fluorine-terminated m-HfO₂(001) with a bridging F density of 7.6 nm⁻², Cl atom (bonded to Hf of the surface) of reacted SiCl4 (split into Cl3Si (on Hf and O) and Cl (on Hf)), surface coverage 0.95 nm⁻² by PBEsol ΔSCF on r²SCAN+rVV10 geometries (remark: its lab check passed, but had no case like this; one of several forms of this termination; the surface is metastable, as it has a lower form; other products may be lower) → Cl 2p3/2 binding energy (referenced to the vacuum level of the adsorbate-free surface, calibrated to one measured line) 203.69 eV
bare α-Al₂O₃ (0001) substrate, Cl atom (in Cl2Si; bonded to Si, and to Al of the surface; Cl-Si 2.17 Å, Cl-surface Al 2.39 Å) of the adsorbed product of the step SiCl3* → SiCl2* + Cl* (earlier: Si2Cl6 dissociates at its bond to SiCl3; SiCl3 = trichlorosilyl), surface coverage 0.73 nm⁻² by r²SCAN ΔSCF on r²SCAN+rVV10 geometries (remark: its lab check passed, but had no case like this; the product may have lower forms) → Cl 2p3/2 binding energy (referenced to the vacuum level of the adsorbate-free surface, calibrated to one measured line) 205.96 eV
Si(100)-(2×1), with one Cl on each dimer atom, surface Cl atom (bonded to Si, and to Al of the adsorbate; 0.2 Å below the adsorbate-free surface's top heavy atom) beside reacted AlHMe2 (split into CH4AlCl (with Cl from the slab, on Cl) and CH3 (on Si)), coverage 0.85 per nm² by HSE06 ΔSCF on r²SCAN+rVV10 geometries (remark: its lab check passed, but had no case like this; other products may be lower) → Cl 2p3/2 binding energy (referenced to the vacuum level of the adsorbate-free surface, calibrated to one measured line) 205.16 eV
β-Si₃N₄(0001) carrying 6.0 F nm⁻² and 6.0 NH nm⁻², Cl atom (bonded to Ta; Cl-Ta 2.24 Å) of intact adsorbed TaCl5, surface coverage 0.67 nm⁻² by r²SCAN ΔSCF on r²SCAN+rVV10 geometries (remark: its lab check passed, but had no case like this) → Cl 2p3/2 binding energy (referenced to the vacuum level of the adsorbate-free surface, calibrated to one measured line) 205.56 eV
Ru(0001) slab with an ordered (2×2) overlayer of O adatoms in threefold hcp positions (¼ monolayer), Cl atom (in CH3ClSi; bonded to Si, and to Ru of the surface) of reacted SiMeCl3 (split into CH3ClSi (on O and Ru) and 2 × Cl (on Ru)), surface coverage 0.99 nm⁻² by r²SCAN ΔSCF on r²SCAN+rVV10 geometries (remark: its lab check passed, but had no case like this; other products may be lower) → Cl 2p3/2 binding energy (referenced to the Fermi level, calibrated to one measured line) 198.74 eV
TiO₂(110) (rutile, clean surface), Cl atom (in Cl3Si; bonded to Si, and to Ti of the surface; Cl-Si 2.11 Å, Cl-surface Ti 2.67 Å) of the adsorbed product of the step Si2Cl6 → SiCl3* + SiCl3* (SiCl3 = trichlorosilyl), surface coverage 0.87 nm⁻² by r²SCAN ΔSCF on r²SCAN+rVV10 geometries (remark: its lab check passed, but had no case like this; the product may have lower forms) → Cl 2p3/2 binding energy (referenced to the vacuum level of the adsorbate-free surface, calibrated to one measured line) 205.62 eV
fluorinated ZnO(101̄0) surface of wurtzite, 11.9 F per nm², Cl atom (in AlCl2; bonded to Al; Cl-Al 2.08 Å) of reacted AlCl3 (split into AlCl2 (on F and O) and Cl (on Zn)), surface coverage 0.75 nm⁻² by HSE06 ΔSCF on r²SCAN+rVV10 geometries (remark: its lab check passed, but had no case like this; the surface is metastable, as it has a lower form; other products may be lower) → Cl 2p3/2 binding energy (referenced to the vacuum level of the adsorbate-free surface, calibrated to one measured line) 205.23 eV
GaN(10-10), with one F on each top Ga and one H on each top N, Cl atom (in Cl4Hf; bonded to Hf, and to Ga of the surface; accepting an H bond from N) of reacted HfCl4 (turned into Cl4FHf (with F from the slab, on F and Ga)), coverage 1.01 per nm² by HSE06 ΔSCF on r²SCAN+rVV10 geometries (remark: its lab check passed, but had no case like this; other products may be lower) → Cl 2p3/2 binding energy (referenced to the vacuum level of the adsorbate-free surface, calibrated to one measured line) 205.41 eV